Simulation summary

When orthorhombic AlB₃Sb₂P₂ (Pmm2) is calculated with LDA, the density of states within about 0.2 eV of the Fermi level is 0.184 states/eV per atom.
We ran r2SCAN on tetragonal Pb₂ZrTiO₆ (P4/mmm) (at 12 GPa) and found that its lattice constant a is 3.992 Å, its lattice constant c is 7.907 Å, its density is 8.560 g/cm³, its mean distance to the nearest neighbour is 2.111 Å, its shortest distance from Pb to its first shell of neighbours is 2.742 Å and its longest distance from Pb to its first shell of neighbours is 2.878 Å.
We ran PBE on CoBiTe (P2/m) (+2.4% uniaxial strain along [100], other dimensions held) and found that its mean distance to the nearest neighbour is 2.603 Å, its shortest distance from Bi to its first shell of neighbours is 2.677 Å and its longest distance from Bi to its first shell of neighbours is 2.685 Å.
We ran rigid-ion Morse (force field) on monoclinic ordered Zr₀.₅Ti₀.₅O₂ (C2/m) and found that its volume is 13.0 Å³ per atom.
When a two-dimensional (2D) nanosheet of Bi₂Te₂Se (-2% biaxial strain in its plane) is calculated with PBEsol (remark: without LO-TO splitting), the highest zone-center phonon is 166 cm⁻¹.
We ran PBE on orthorhombic perovskite KNbO₃ (+2% uniaxial strain along [100]) and found that its energy relative to the unstrained cell is 4.216 meV/atom and its uniaxial stress, positive in tension is 5.116 GPa.
We ran LDA on In7AlP2As6 (Pm) and found that its volume is 26.2 Å³ per atom.
When h-BN (P63/mmc) (-1.5% biaxial strain in the (0001) plane) is calculated with r²SCAN+rVV10, the energy relative to the unstrained cell is 15.01 meV/atom and the mean in-plane stress, positive in tension is -18.31 GPa.